boron substituting for silicon at the Σ5 (310)[001] symmetric tilt grain boundary in fluorite CoSi₂, one solute per 0.89 nm² of boundary area | RPBE (remark: not checked against measurements) | minimum segregation energy over all sites, relative to a substitutional site in bulk CoSi₂ (negative if bound): -1.59 eV
S substituting for Co at the coincidence interface of Si-terminated CoSi2(111) with β-Si3N4(0001), substituting on the most open Co site, one solute atom per 0.49 nm², matched at 4:1 surface cells, rotated by 0°, Si3N4 strained by -1.2% and -1.2% | r²SCAN (remark: not checked against measurements; an idealized interface, with no sites tried inside the Si3N4) | impurity segregation energy with respect to a substitutional lattice site in bulk CoSi₂ (negative if bound): -0.79 eV
B-for-Si substitution at the Ru(0001)/Si-terminated CoSi₂(111) CSL interface, 0.86 nm² of interface per solute atom, supercell with 7:13 surface cells, rotation angle 5.2°, in-plane strains in Ru of 2% and 2% | RPBE (remark: not checked against measurements; an idealized interface, with no sites tried inside the Ru) | minimum segregation energy over all sites, relative to a substitutional site in bulk CoSi₂ (negative if bound): -1.01 eV
P substituting for Co at the coincidence interface of Si-terminated CoSi2(111) with Ti(0001), 0.86 nm² of interface per solute atom, supercell with 7:12 surface cells, rotation angle 10.9°, in-plane strains in Ti of -2.2% and -2.2% | GGA-PBEsol (remark: not checked against measurements; an idealized interface, with no sites tried inside the Ti; the partner has distorted; the interface was relaxed in a higher electronic state) | minimum segregation energy over all sites, relative to a substitutional site in bulk CoSi₂ (negative if bound): -0.23 eV
S substituting for Co at the coincidence interface of Si-terminated CoSi2(111) with N-terminated WC-type TaN(0001), solute coverage 1 atom per 0.86 nm², 7:12 coincidence cell, 10.9° rotation, TaN strained -2.2% and -2.2% | RPBE (remark: not checked against measurements; an idealized interface, with no sites tried inside the TaN; a lower structure may exist; the clean interface may be only metastable) | minimum segregation energy over all sites, relative to a substitutional site in bulk CoSi₂ (negative if bound): -1.00 eV
B substituting for Si at the coincidence interface of Si-terminated CoSi2(111) with two sheets of graphene, one solute atom per 1.10 nm², matched at 3:7 surface cells, rotated by 10.9°, graphene strained by 0.1% and 0.1% | r2SCAN+rVV10 (remark: not checked against measurements; an idealized interface, with no sites tried inside the graphene) | minimum segregation energy over all sites, relative to a substitutional site in bulk CoSi₂ (negative if bound): -0.65 eV